Calculated properties

With r2SCAN-D4//ωB97X-D3(BJ), we obtain for the reactant-side complex in the gas-phase protolytic ligand exchange WF6 + (CH3)2NNH2 → W(CH3N(CH3)NH)F5 + HF (singlet) (remark: not checked against measurements) an enthalpy relative to the separated reactants at 298 K of -54.1 kJ mol⁻¹. Calculations on the reactant complex of the gas-phase ligand exchange Cu(iPr-amd) + SiH2Cl2 → CuCl + SiH2ClN(C(CH3)(NCH(CH3)2))(CH(CH3)2) (singlet; iPr-amd: N,N'-diisopropylacetamidinate) with ωB97M-V//ωB97X-D3(BJ) (remark: not checked against measurements) yield an enthalpy relative to the separated reactants at 298 K of -85.3 kJ mol⁻¹. With PW6B95-D3(BJ)//ωB97X-D3(BJ), we obtain for the reactant complex of the gas-phase protolysis MoOF4 + HN(CH3)2 → MoO(N(CH3)2)F3 + HF (singlet) (remark: not checked against measurements) an enthalpy relative to the separated reactants at 298 K of -105.0 kJ mol⁻¹. With r2SCAN-D4//ωB97X-D3(BJ), we obtain for the product complex of the vapor-phase ligand redistribution RhCl(PF3)2 + Zn(C2H5)2 → Rh(C2H5)(PF3)2 + Zn(C2H5)Cl (singlet) (remark: not checked against measurements) an enthalpy relative to the separated reactants at 298 K of -173.5 kJ mol⁻¹. With PW6B95-D3(BJ)//ωB97X-D3(BJ), we obtain for the reactant complex of the gas-phase reaction Al(CH3CH(CH3)O)(CH3)2 + HOSiH2OSiH2OH → Al(OSiH2OSiH2OH)(CH3)2 + CH3CH(CH3)OH (singlet; second reactant: a molecular model of a pair of neighbouring silanols; surface modeled: silica) (remark: not checked against measurements) an enthalpy relative to the separated reactants at 298 K of -112.0 kJ mol⁻¹. Calculations on the reactant complex of the gas-phase reaction HfCp2Cl2 + HOSiH2OSiH2OH → Hf(OSiH2OSiH2OH)CpCl2 + CpH (singlet; second reactant: a molecular model of a pair of neighbouring silanols; surface modeled: silica) with PBE0-D3(BJ)//ωB97X-D3(BJ) (remark: not checked against measurements) yield an enthalpy relative to the separated reactants at 298 K of -47.9 kJ mol⁻¹. Calculations on the reactant-side complex (gas-phase ligand exchange, Rh(CH2CHCH2)(CO)2 + Si2H6 → RhH(CO)2 + CH2CHCH2SiH2SiH3) (singlet) with ωB97M-V//ωB97X-D3(BJ) (remark: not checked against measurements) yield an enthalpy relative to the separated reactants at 298 K of -58.3 kJ mol⁻¹. With r2SCAN-D4//ωB97X-D3(BJ), we obtain for the reactant complex of the gas-phase protolysis Ru(dmpd)2 + HCOOH → Ru(HCOO)(dmpd) + Hdmpd (singlet; Hdmpd: 2,4-dimethyl-1,3-pentadiene, dmpd: 2,4-dimethylpentadienyl) (remark: not checked against measurements) an enthalpy relative to the separated reactants at 298 K of -34.9 kJ mol⁻¹. Calculations on the product complex of the vapor-phase ligand redistribution RhCl(CO)2 + SiH2I2 → RhI(CO)2 + SiH2ClI (singlet) with PW6B95-D3(BJ)//ωB97X-D3(BJ) (remark: not checked against measurements) yield an enthalpy relative to the separated reactants at 298 K of -140.6 kJ mol⁻¹. Calculations on the reactant complex of the gas-phase reaction Ru(tmm)(CO)2 + Si(OH)(CH3)(OSiH3)2 → RuH(OSi(CH3)(OSiH3)2)(tmm)(CO)2 (singlet; second reactant: a molecular model of a silanol beside a methyl; surface modeled: a low-k organosilicate; tmm: trimethylenemethane) with PBE0-D3(BJ)//ωB97X-D3(BJ) (remark: not checked against measurements) yield an enthalpy relative to the separated reactants at 298 K of -133.2 kJ mol⁻¹. With r2SCAN-D4//ωB97X-D3(BJ), we obtain for the precursor complex for the gas-phase HfCl4 + SiCl2 → Hf(SiCl3)Cl3 insertion (singlet) (remark: not checked against measurements) an enthalpy relative to the separated reactants at 298 K of -64.6 kJ mol⁻¹. Calculations on the product complex of the gas-phase silylation Sc(MeCp)3 + SiH4 → Sc(MeCp)2(SiH3) + MeCpH (singlet; MeCpH: 1-methylcyclopentadiene) with PBE0-D3(BJ)//ωB97X-D3(BJ) (remark: not checked against measurements) yield an enthalpy relative to the separated reactants at 298 K of 35.0 kJ mol⁻¹. With r2SCAN-D4//ωB97X-D3(BJ), we obtain for the reactant complex of the gas-phase protolysis Pt(CH3)2(cod) + HCl → Pt(CH3)(cod)Cl + CH4 (singlet; cod: 1,5-cyclooctadiene) (remark: not checked against measurements) an enthalpy relative to the separated reactants at 298 K of -33.4 kJ mol⁻¹. Calculations on the product complex of the gas-phase ligand exchange Pt(CH3)2(cod) + AlH3 → PtH(CH3)(cod) + AlH2(CH3) (singlet; cod: 1,5-cyclooctadiene) with ωB97M-V//ωB97X-D3(BJ) (remark: not checked against measurements) yield an enthalpy relative to the separated reactants at 298 K of -140.6 kJ mol⁻¹. With PW6B95-D3(BJ)//ωB97X-D3(BJ), we obtain for the NbBr5···N2H4 precursor complex on the gas-phase protolysis pathway to Nb(NH2NH)Br4 + HBr (singlet) (remark: not checked against measurements) an enthalpy relative to the separated reactants at 298 K of -112.3 kJ mol⁻¹. With ωB97M-V//ωB97X-D3(BJ), we obtain for the product complex of the vapor-phase ligand redistribution MoOCl3 + AlI3 → MoOCl2I + AlClI2 (doublet) (remark: not checked against measurements) an enthalpy relative to the separated reactants at 298 K of -132.3 kJ mol⁻¹. Calculations on the precursor complex for the gas-phase IrCl(CO)3 + SiCl2 → Ir(SiCl3)(CO)3 insertion (singlet) with PW6B95-D3(BJ)//ωB97X-D3(BJ) (remark: not checked against measurements) yield an enthalpy relative to the separated reactants at 298 K of -84.7 kJ mol⁻¹. With r2SCAN-D4//ωB97X-D3(BJ), we obtain for the pre-reaction complex of the gas-phase ligand exchange RuCl4 + SiH3N(CH3)2 → Ru(N(CH3)2)Cl3 + SiH3Cl (singlet) (remark: not checked against measurements; a ground state's spin is unsure) an enthalpy relative to the separated reactants at 298 K of -79.5 kJ mol⁻¹. With r2SCAN-D4//ωB97X-D3(BJ), we obtain for an intermediate of the gas-phase ligand exchange ScCp3 + AlH3 → ScHCp2 + AlH2Cp (singlet, with both the old and the new bonds) (remark: not checked against measurements) an enthalpy relative to the separated reactants at 298 K of -127.6 kJ mol⁻¹. With r2SCAN-D4//ωB97X-D3(BJ), we obtain for the product complex of the vapor-phase ligand redistribution HfI4 + Al(CH3)3 → Hf(CH3)I3 + Al(CH3)2I (singlet) (remark: not checked against measurements) an enthalpy relative to the separated reactants at 298 K of -48.0 kJ mol⁻¹. Calculations on the product complex of the gas-phase silylation Ru(Me-amd)2(CO)2 + Si2H6 → Ru(Me-amd)(SiH3)(CO)2 + SiH3N(C(CH3)(NCH3))(CH3) (singlet; Me-amd: N,N'-dimethylacetamidinate) with r2SCAN-D4//ωB97X-D3(BJ) (remark: not checked against measurements) yield an enthalpy relative to the separated reactants at 298 K of -99.3 kJ mol⁻¹. With PW6B95-D3(BJ)//ωB97X-D3(BJ), we obtain for the reactant complex of the gas-phase abstraction Cu(iPr-amd) + OH → Cu(CH3CH(CH3)NC(CH2)NCH(CH3)CH3) + H2O (doublet; iPr-amd: N,N'-diisopropylacetamidinate) (remark: not checked against measurements) an enthalpy relative to the separated reactants at 298 K of -285.6 kJ mol⁻¹. With PW6B95-D3(BJ)//ωB97X-D3(BJ), we obtain for the reactant-side complex (gas-phase ligand exchange, BCl3 + Al(C2H5)3 → BCl2CH2CH3 + Al(C2H5)2Cl) (singlet) (remark: not checked against measurements) an enthalpy relative to the separated reactants at 298 K of -23.9 kJ mol⁻¹. With PW6B95-D3(BJ)//ωB97X-D3(BJ), we obtain for the product complex of the gas-phase abstraction Pt(acac)2 + OH → Pt(CH3C(O)CHC(CH2)O)(acac) + H2O (doublet; acac: acetylacetonate) (remark: not checked against measurements) an enthalpy relative to the separated reactants at 298 K of -123.9 kJ mol⁻¹.